formula, symmetry, theory, result, measured
La3Y3P2As4, C2, r2SCAN, crystal density 5.439 g cm⁻³; mean NN distance 2.940 Å; cell parameter a 7.314 Å; lattice parameter b 12.66 Å; lattice constant c 7.313 Å; β (conventional cell) 109.6 °, -
Ta6PdPt, Pm-3, r2SCAN, crystal density 16.68 g cm⁻³; mean NN distance 2.658 Å; cell parameter a 5.169 Å; Pt–neighbour distance averaged over the 12 closest atoms 2.889 Å; Pd–neighbour distance averaged over the 12 closest atoms 2.891 Å, -
Al4SbTe3, I4/mmm, r2SCAN, crystal density 5.192 g cm⁻³; mean NN distance 2.880 Å; cell parameter a 5.811 Å; lattice constant c 11.60 Å; Al–neighbour distance averaged over the 6 closest atoms 2.904 Å, -
Tl4C2SeS5, C2, r2SCAN, crystal density 5.732 g cm⁻³; mean NN distance 2.191 Å; cell parameter a 11.02 Å; lattice parameter b 6.847 Å; lattice constant c 9.414 Å; β (conventional cell) 118.2 °, -
TaNb5Ga2N2, Amm2, r2SCAN, crystal density 9.326 g cm⁻³; mean NN distance 2.266 Å; cell parameter a 8.292 Å; lattice parameter b 3.303 Å; lattice constant c 10.57 Å; Ta–neighbour distance averaged over the 2 closest atoms 2.117 Å, -
Hf4SbAs, Cmcm, r2SCAN, crystal density 12.33 g cm⁻³; mean NN distance 2.819 Å; cell parameter a 5.670 Å; lattice parameter b 15.21 Å; lattice constant c 5.687 Å; As–neighbour distance averaged over the 9 closest atoms 2.885 Å, -
Ni5Ag3, Fmmm, PBEsol, crystal density 10.08 g cm⁻³; mean NN distance 2.531 Å; cell parameter a 5.265 Å; lattice parameter b 7.297 Å; lattice constant c 10.58 Å; Ni–neighbour distance averaged over the 12 closest atoms 2.613 Å, -
Ca4Sn2S3O5, Pm, HSE06, crystal density 3.901 g cm⁻³; mean NN distance 2.261 Å; cell parameter a 6.657 Å; lattice parameter b 3.467 Å; lattice constant c 10.91 Å; β (conventional cell) 104.1 °, -
Ba4Ca8Al3Pb, Cm, r2SCAN, crystal density 2.982 g cm⁻³; mean NN distance 3.325 Å; cell parameter a 10.68 Å; lattice parameter b 18.11 Å; lattice constant c 7.180 Å; β (conventional cell) 111.8 °, -
Ba2Mg2Au2Si3Ge, C2, r2SCAN, crystal density 6.517 g cm⁻³; mean NN distance 2.732 Å; cell parameter a 6.387 Å; lattice parameter b 10.92 Å; lattice constant c 6.388 Å; β (conventional cell) 91.02 °, -
Ni2Pt2Ag5, Immm, r2SCAN, crystal density 12.46 g cm⁻³; mean NN distance 2.648 Å; cell parameter a 3.885 Å; lattice parameter b 8.459 Å; lattice constant c 8.490 Å; Ni–neighbour distance averaged over the 12 closest atoms 2.766 Å, -
VW3O8, Immm, r2SCAN, crystal density 9.184 g cm⁻³; mean NN distance 1.960 Å; cell parameter a 5.652 Å; lattice parameter b 6.816 Å; lattice constant c 6.856 Å; V–neighbour distance averaged over the 6 closest atoms 2.014 Å, -
VCr3Fe10, Amm2, PBEsol, crystal density 8.228 g cm⁻³; mean NN distance 2.412 Å; cell parameter a 3.995 Å; lattice parameter b 3.995 Å; lattice constant c 19.36 Å; Cr–neighbour distance averaged over the 8 closest atoms 2.432 Å, -
Au5Sn, C2/m, r2SCAN, crystal density 16.55 g cm⁻³; mean NN distance 2.938 Å; cell parameter a 5.132 Å; lattice parameter b 8.852 Å; lattice constant c 5.137 Å; β (conventional cell) 108.4 °, "Au5Sn (ζ', R32): density = 16300 kg/m³, or 16.3 g/cm³"
In2SbAsS6Se2, P1, HSE06, crystal density 3.663 g cm⁻³; mean NN distance 2.318 Å; cell parameter a 6.396 Å; lattice parameter b 6.507 Å; lattice constant c 8.533 Å; As–neighbour distance averaged over the 4 closest atoms 2.208 Å, -
BaSr2In3Sn3H3, R3, HSE06, crystal density 5.521 g cm⁻³; mean NN distance 2.352 Å; cell parameter a 8.143 Å; lattice constant c 15.97 Å; Ba–neighbour distance averaged over the 3 closest atoms 2.820 Å; Sr–neighbour distance averaged over the 3 closest atoms 2.700 Å, -